Q: What does r²SCAN+D4 give for the (061) surface of GeTe in Cmcm?
A: The WF is 4.84 eV.
As measured, GeTe (R3m) has a work function of 4.8 eV (2e+20 carriers per cm³, p-type, from Al-Al2O3-GeTe junction, tunnelling).

Q: What does HSE give for BaAg2O2 in I41/amd, tetragonal?
A: The V/N is 18.9 Å3/atom.

Q: What does r²SCAN give for TiTa4W3 in Pmmm?
A: The shear elastic modulus is 82 GPa and the E-modulus is 218 GPa.

Task: estimate the isotropic Eliashberg theory in r²SCAN result for BaCu2Ga in R-3m, rhombohedral.
Answer: r2SCAN-based critical temperature within the isotropic Migdal–Eliashberg formalism 0.9 K

Task: estimate the rev-vdW-DF2 result for Ta3Se2 in I4/mmm, tetragonal.
Answer: heat of formation -0.50 eV/atom

Task: estimate the r²SCAN+U result for Ni2MnTi3(AsO4)6 in R3, rhombohedral (remark: without scattering by spins).
Answer: κ_L along a at 300 K (BTE, r2SCAN+U) 1.79 W/m·K, b-axis lattice thermal conductivity κ_l at T = 300 K from Boltzmann transport theory at the r²SCAN+U level 1.79 W/m·K, κ_L along c at 300 K (r2SCAN+U, phonon BTE) 1.70 W/m·K, maximum directional κ_L at 300 K from the r2SCAN+U phonon Boltzmann transport equation 1.79 W/m·K and directionally averaged isotopically pure lattice thermal conductivity κ_lat at 300 K from the Boltzmann transport equation with r²SCAN+U 1.76 W/m·K

Task: estimate the r²SCAN result for Nd2RhAg in P21/m (remark: 4f moments left out).
Answer: magnetic moment 0.00 μB per atom

Q: What does GGA-PBEsol give for the (02-21) surface of Ni2GaAl2 in P-3m1 (no spin)?
A: The WF is 4.29 eV.

Task: estimate the HSE result for sodium orthoplumbate in Cmcm, orthorhombic.
Answer: calculated minimum direct energy gap 2.88 eV

Task: estimate the r²SCAN result for the (10-14) surface plane of Ba3SrTa2O9 in P63/m, hexagonal.
Answer: ionisation energy 5.01 eV

Task: estimate the r²SCAN result for Zr2Ni3P3 in Pnma, orthorhombic.
Answer: shear elastic modulus 97 GPa and E-modulus 248 GPa

Q: What does r²SCAN give for Ca2In3Sn3 in R-3m, rhombohedral?
A: The magnetic moment is 0.00 μB per atom.

Q: What does r²SCAN give for Li2PbGeS4 in I-42m, tetragonal?
A: The magnetic moment is 0.00 μB per atom.

Q: What does r²SCAN+rVV10 give for the (201) surface plane of antimonselite (antimony selenide)?
A: The E_surf is 0.27 J/m2.

Task: estimate the r²SCAN+rVV10 result for ordered SnSe0.5S0.5 in P21/m, monoclinic.
Answer: ρ 5.59 g/cm³, formation energy with respect to competing phases 4 meV/atom and E_coh 3.67 eV/atom

Task: estimate the r²SCANh result for Ba3W2O9 in R-3c.
Answer: heat of formation -2.90 eV/atom